Calculated properties

harmonic transition-state theory on rev-vdW-DF2 predicts that the elementary step AlH₂* + * → AlH* + H* on Rh(111) (remark: this method missed its lab check on barriers; a bond is so stretched that an adsorbate may be little more than its pieces) has a log₁₀ of the forward rate constant kf (s⁻¹) at 200 °C of 13.0, a log₁₀ of the forward rate constant kf (s⁻¹) at 300 °C of 13.1 and a log₁₀ of the forward rate constant kf (s⁻¹) at 400 °C of 13.1.
HSE predicts that a nearest-neighbor C_O–C_O pair in monoclinic hafnium oxide (charge +1, spin 1/2, on the O site with 3 Hf at a mean 2.08 Å and the O site with 3 Hf at a mean 2.08 Å, about C1 symmetry, nucleus: Hf with 5 O at 2.08 to 2.18 Å and 2 C at 2.22 to 2.29 Å, 2.29 Å from the atom with the most spin) has a local spin population from Voronoi analysis of 0.168 electrons, a local p-channel spin population (PAW-sphere projection) of 0.009 electrons and an atomic d spin population ρd (PAW sphere) of 0.139 electrons.
r²SCAN gives a Na_Al center in normal spinel magnesium aluminate a shortest Na–O separation, defect charge -1 of 2.15 Å and a Δr(Na) from the lattice site, q = -1 of 0.03 Å.
ωB97M-V/SMD//B3LYP-D4 predicts that the first transition state in the aqueous oxidation of the Si-Si bond of SiH(OH)-SiH2 in the ring SiH(OH)(SiH2)4 (a cluster model of amorphous silicon) by peracetic acid (3 further explicit waters, etchant at 1 mol/L, multistep oxidation; at this point: Si-O forms) has a WBI of the Si–Si bond to the leaving group of 0.94, an IAO partial charge of the central Si of 0.73 e, a leaving-silicon IAO charge of 0.18 e and a Wiberg bond order of the Si–O bond being formed of 0.23.
rev-vdW-DF2 gives F in place of one Ni atom 1.7 Å below the Ni/Si-terminated NiSi(111) surface (axes b < a < c, F relaxes off the site) (remark: metastable, as the impurity lies over 1 eV lower away from the site) a Δz of F from the topmost clean-surface atoms (positive outward) of -1.70 Å, a distance of F from the ideal lattice position of 0.95 Å, a shortest d(F–Si) of 1.78 Å, a q_Bader(F) of -0.99 e and a maximum host-atom displacement of 0.23 Å.
transition-state theory on optB88-vdW//r2SCAN+rVV10 predicts that the reaction InMe3 → C3H8In* + H* (by C-H scission, with the H going to the surface's N; InMe3 = trimethylindium) on bare (100) face of TiN (1.16 nm² cell, gas at 10 Pa) (remark: r2SCAN+rVV10 missed its lab check on sticking probabilities; with estimated vibrations) has a log10 k_fwd (k_fwd in s⁻¹, adsorbed reactant) at 250 °C of 1.0.
rev-vdW-DF2//r2SCAN+rVV10 gives a neutral Al atom on Ga's site in clean GaAs(111)A-2×2 (1.66 nm² cell) (remark: r2SCAN+rVV10 missed its lab check) a segregation energy from the fifth atomic layer to the top atomic layer (negative if favourable) of 0.28 eV and a ΔE_seg from the 5th to the 3rd atomic layer (negative favours segregation) of 0.00 eV.
PBEsol (partly with r2SCAN force constants) + T-matrix predicts that a Cl_P center in cubic boron phosphide (charge +2) (remark: not checked against measurements; from a small supercell, whose images affect the defect strongly) has a phonon-scattering resonance frequency f_res of 4.4 THz.
B2GP-PLYP-D3(BJ)//ωB97X-D3(BJ) predicts that the gas-phase EI fragmentation pathway HfH₂Cl₂ + e⁻ → HfHCl₂ + H⁺ + 2e⁻ (remark: not checked against measurements) has an Eth (thermochemical, 0 K) of 16.81 eV.
DD-r2SCAN predicts that a Geᵢ center in diamond cubic silicon (net spin 0 μB at charge 0 and 1 μB at charge -1) (remark: such values missed their lab check) has a Franck–Condon energy EFC in final charge state 0, from the ground-state geometry of initial charge state -1 of 0.06 eV, a SHR in charge state 0, from the geometry of charge state -1 of 3.2, a ħω_eff, charge state q = 0, along the 0/-1 configuration coordinate of 19 meV, a Franck–Condon energy EFC in final charge state -1, from the ground-state geometry of initial charge state 0 of 0.06 eV, a SHR in charge state -1, from the geometry of charge state 0 of 3.0 and a ħω_eff, charge state q = -1, along the 0/-1 configuration coordinate of 19 meV.
r2SCAN+rVV10//rev-vdW-DF2 predicts that cyclo[CH(CH2CH3)CH2CH2CH2CH2] adsorbed on Ru(0001) (remark: the same calculation in rev-vdW-DF2 missed its lab check) has a ΔE_ads (negative for stable adsorption) of -1.07 eV and a formation energy referenced to gas-phase CH₄ and H₂ of 4.20 eV.
r2SCAN+rVV10 predicts that Sb_4 cluster on an h-BN monolayer (unreacted with the surface) (remark: this method missed its lab check) has an energy of the heaped or upright form less the flat-lying form of -1.68 eV.
r²SCAN predicts that wurtzite-type AlN with lutetium substituted on 8.33% of the cation sites ((0001) film at -3% biaxial strain, one quasi-random Al44Lu4N48 cell) (remark: not checked against measurements) has an open-circuit LA velocity along c, vL^D of 9.95 km/s.
r2SCAN+rVV10//rev-vdW-DF2 gives Al(CH₃)₂BrCl dissociation into Al(CH₃)BrCl and CH₃ on the Al-terminated (110) surface of γ-TiAl (remark: the same calculation in rev-vdW-DF2 missed its lab check; a lower path, on which other bonds change too, may exist; the slab's lower magnetic state isn't used) an activation barrier relative to the adsorbed reactant of 1.16 eV.
LAK on r2SCAN geometries predicts that an O atom (bonded to 2 In and 1 Ga; 2.63 Å from the defect) at an O vacancy (charge 0; the missing O was bonded to 1 In and 2 Ga; nearest metals Ga at 1.4 Å, Ga at 1.5 Å, In at 2.3 Å, In at 3.3 Å and In at 3.7 Å) in a-InGaZnO₄ obtained at a quenching rate of 270 K ps⁻¹ (remark: such values missed their lab check; a learned potential made the glass; includes a lasting rearrangement of the glass) has a ¹⁷O C_Q of 4.11 MHz.
rev-vdW-DF2//r2SCAN+rVV10 gives the ligand transfer O* + Hhfac → O-H* + hfac*, which hands hfac to a top Mo atom (originally bonded to 6 O) on α-MoO₃ (010), clean surface (1.29 nm² cell) (remark: not checked against measurements; a surface atom is also pulled from its site; the slab may be too thin) a reaction energy referenced to the separated reactants of 0.55 eV.